At the scalar-relativistic r2SCAN level, a pair of neutral S and Ag atoms in vacuum (minimum-energy electronic state among those found) shows an ε_HOMO(R = 2 Å) of -5.43 eV and an ε_HOMO(R = 2.2 Å) of -5.38 eV.

At the scalar-relativistic r2SCAN level, an isolated pair of neutral Na and Ir atoms (lowest electronic state found) shows an ε_HOMO(R = 0.6 Å) of -5.54 eV, an ε_HOMO(R = 0.7 Å) of -4.90 eV, an ε_HOMO(R = 0.8 Å) of -4.74 eV, an ε_HOMO(R = 0.9 Å) of -3.57 eV, an ε_HOMO(R = 1 Å) of -2.85 eV and an ε_HOMO(R = 1.1 Å) of -3.61 eV.

At the scalar-relativistic r2SCAN level, a pair of neutral Be and Cd atoms in vacuum (minimum-energy electronic state among those found) shows an ε_HOMO(R = 0.9 Å) of -4.42 eV, an ε_HOMO(R = 1 Å) of -4.40 eV, an ε_HOMO(R = 1.1 Å) of -4.38 eV, an ε_HOMO(R = 1.2 Å) of -4.34 eV, an ε_HOMO(R = 1.3 Å) of -4.27 eV and an ε_HOMO(R = 1.4 Å) of -4.18 eV.

At the scalar-relativistic r2SCAN level, a pair of neutral Se and Ag atoms in vacuum (minimum-energy electronic state among those found) shows an ε_HOMO(R = 0.7 Å) of -2.58 eV, an ε_HOMO(R = 0.8 Å) of -3.81 eV, an ε_HOMO(R = 0.9 Å) of -5.98 eV, an ε_HOMO(R = 1 Å) of -6.23 eV, an ε_HOMO(R = 1.1 Å) of -5.94 eV and an ε_HOMO(R = 1.2 Å) of -5.87 eV.

At the scalar-relativistic r2SCAN level, a pair of neutral Ar and Ta atoms in vacuum (minimum-energy electronic state among those found) shows an ε_HOMO(R = 3.5 Å) of -4.57 eV.

According to scalar-relativistic r2SCAN, an isolated pair of neutral V and Ru atoms (lowest electronic state found) has an ε_HOMO(R = 1.2 Å) of -3.27 eV, an ε_HOMO(R = 1.3 Å) of -2.94 eV, an ε_HOMO(R = 1.4 Å) of -2.56 eV, an ε_HOMO(R = 1.5 Å) of -2.95 eV, an ε_HOMO(R = 1.6 Å) of -3.24 eV and an ε_HOMO(R = 1.8 Å) of -3.56 eV.

According to scalar-relativistic r2SCAN, an isolated pair of neutral Kr and Hg atoms (lowest electronic state found) has an ε_HOMO(R = 1.4 Å) of -3.60 eV, an ε_HOMO(R = 1.5 Å) of -3.68 eV, an ε_HOMO(R = 1.6 Å) of -3.80 eV, an ε_HOMO(R = 1.8 Å) of -4.16 eV, an ε_HOMO(R = 2 Å) of -4.64 eV and an ε_HOMO(R = 2.2 Å) of -5.16 eV.

According to scalar-relativistic r2SCAN, a pair of neutral O and La atoms in vacuum (minimum-energy electronic state among those found) (remark: the basis may hold a barely bound electron too tightly) has an ε_HOMO(R = 0.35 Å) of -0.38 eV.

At the scalar-relativistic r2SCAN level, a pair of neutral Li and Ga atoms in vacuum (minimum-energy electronic state among those found) shows an ε_HOMO(R = 2.2 Å) of -3.21 eV.

According to scalar-relativistic r2SCAN, a homonuclear pair of neutral cesium atoms in isolation (minimum-energy electronic state among those found) has an ε_HOMO(R = 0.8 Å) of -4.28 eV, an ε_HOMO(R = 0.9 Å) of -3.55 eV, an ε_HOMO(R = 1 Å) of -2.94 eV, an ε_HOMO(R = 1.1 Å) of -2.01 eV, an ε_HOMO(R = 1.2 Å) of -1.94 eV and an ε_HOMO(R = 1.3 Å) of -1.81 eV.

According to scalar-relativistic r2SCAN, a pair of neutral V and Pb atoms in vacuum (minimum-energy electronic state among those found) has an ε_HOMO(R = 0.7 Å) of -3.59 eV, an ε_HOMO(R = 0.8 Å) of -3.72 eV, an ε_HOMO(R = 0.9 Å) of -3.92 eV, an ε_HOMO(R = 1 Å) of -3.93 eV, an ε_HOMO(R = 1.1 Å) of -4.51 eV and an ε_HOMO(R = 1.2 Å) of -4.20 eV.

At the scalar-relativistic r2SCAN level, a pair of neutral Al and As atoms in vacuum (minimum-energy electronic state among those found) shows an ε_HOMO(R = 0.2 Å) of -4.33 eV, an ε_HOMO(R = 0.25 Å) of -3.72 eV, an ε_HOMO(R = 0.3 Å) of -2.28 eV, an ε_HOMO(R = 0.35 Å) of -2.34 eV, an ε_HOMO(R = 0.4 Å) of -3.13 eV and an ε_HOMO(R = 0.45 Å) of -3.64 eV.